{"formula": "a-InGaZnO4", "case": "O atom (bonded to 2 Ga and 1 Zn; 3.32 Å from the defect) at an O vacancy holding one H (charge -1; as H on metal; the missing O was bonded to 2 In and 1 Ga; nearest metals In at 1.9 Å, In at 2.5 Å, Ga at 3.1 Å, Ga at 3.7 Å and Ga at 3.8 Å)", "xc": "r2SCAN", "remark": "not checked against measurements; a learned potential made the glass; it may ionize in a larger cell; metals trap two of the electrons, and in HSE06 such forms are almost never as stable as charge +1; without the cell's charged background, about 0.2 eV higher per unit of positive charge; with the core hole its sign may differ", "initial-state O 1s core-level shift (CLS) from the mean O binding energy in the defect-free film [eV]": -0.22, "change in the atom's initial-state O 1s binding energy on introducing the defect [eV]": 0.01}